Computed values

Formula; Space group; Case; Functional; Remark; Result; measured
YPbSnGe; Cmcm; -; DFT-r2SCAN; -; "density 7.89 g/cm³; energy above competing phases 87 meV/atom; cohesive energy 3.94 eV/atom; states at Fermi level 0.35 per eV per atom"; -
NdAcON; P4/mmm; -; DFT-r2SCAN; 4f moments left out; net moment 0.00 μB/atom; -
FeRh3Zn2; P-3m1; (0001) surface; DFT-r2SCAN; -; surface energy 2.22 J/m2; -
LuZnAsO; P4/nmm; (101) slab; DFT-r2SCAN; -; surface energy 0.95 J/m2; -
MgBe4Al2Ge2N8; P2/c; -; DFT-r2SCAN; -; energy of formation -0.97 eV/atom; -
Zr₆Co₅Bi₆; P4̄m2; -; DFT-r2SCAN; -; volume 20.7 Å³/atom; -
Nd7O8Te2; I4mm; -; r2SCAN+D4; -; "exfoliation energy 46.1 meV/Å²; exfoliation energy without the dispersion term 40.5 meV/Å²"; -
Li₄Cr₂Si₃O₁₀; C2/c; -; r2SCAN+U; -; "density 3.02 g/cm³; energy above competing phases 67 meV/atom"; -
Li2HfN2; P-3m1; -; DFT-HSE06; -; "calculated least direct gap 3.85 eV; calculated band gap with spin-orbit coupling 2.89 eV"; -
NaCu₄Cd₂ZnGa₄; P4/mbm; (110) slab; DFT-r2SCAN; -; surface energy 0.85 J/m2; -
Ag8Ta7TeF48; Amm2; -; DFT-r2SCAN; -; "density 5.57 g/cm³; energy above competing phases 15 meV/atom; cohesive energy 4.72 eV/atom"; -
PbO; R-3; (0001) surface; DFT-r2SCAN; -; ionization energy 4.99 eV; -
CuGeSiO₅; P2₁/c; -; r2SCAN+U+rVV10; -; bulk modulus 91 GPa; -
AgGe₃Te₄; Pm; -; r2SCAN+rVV10; -; calculated band gap 0.00 eV; -
MoGaAl; P3₂12; (0001) slab; RPBE; -; adsorption energy of H by RPBE -0.23 eV; -
CsLaZnTe₃; Cmcm; -; DFT-r2SCAN; -; "shear modulus 8 GPa; Young's modulus 20 GPa"; -
AgF₃; P3₂21; -; DFT-r2SCAN; -; net moment 0.00 μB/atom; -
Pt3In4Sn; R-3m; -; r2SCAN+rVV10; -; volume 20.8 Å³/atom; -
CdZn3In2Al2As4S4; Cmm2; -; DFT-r2SCAN; -; energy of formation -0.69 eV/atom; -
Li₂WO₄; Fd3̄m; -; PBE0; -; calculated band gap 7.28 eV; Li2WO4 (R-3): optical gap = 3.5 eV (indirect allowed Tauc fit, UV-Vis Kubelka-Munk Tauc plot)
Sn₂P₂Se₆; R3̄; -; r2SCAN+rVV10; -; net moment 0.00 μB/atom; -
WRu₂Os; Cmcm; -; DFT-r2SCAN; -; "root-mean-square Fermi velocity 4.40 10⁵ m/s; plasma frequency along a 4.86 eV; plasma frequency along b 4.91 eV; plasma frequency along c 7.01 eV"; -
IrSiS; P2₁/c; -; r2SCANh; -; volume 15.8 Å³/atom; -
ordered Sn₀.₅Ge₀.₅Se; R3m; -; r2SCAN+rVV10; -; "shear modulus 22 GPa; Young's modulus 55 GPa"; -
AlMo₃Si₂ON₈H₃; Cm; (010) slab; r2SCAN+rVV10; -; surface energy 3.37 J/m2; -
NiTiW₃O₁₂; R3̄; -; DFT-HSE06; -; energy of formation -2.24 eV/atom; -
Pt₂NiAl; I4/mmm; (112) slab; r2SCAN+rVV10; -; work function 5.00 eV; -
Ti₂MoAu₂; I4/mmm; -; DFT-r2SCAN; -; energy of formation -0.40 eV/atom; -
Mg₂SiSb₂Te; I4̄m2; -; r2SCAN+rVV10; -; volume 30.9 Å³/atom; -
ThSi2-type BaGe₂; -; -; DFT-r2SCAN; -; "shear modulus 22 GPa; Young's modulus 58 GPa"; -
Ag₄Zn₂Br₇Cl; P4̄3m; -; DFT-r2SCAN; -; volume 26.1 Å³/atom; -
La₂TiO₅; P2₁/c; -; DFT-HSE06; -; "calculated least direct gap 4.39 eV; density 6.52 g/cm³; energy above competing phases 54 meV/atom"; La2TiO5 (Pnma): density = 5500 kg/m³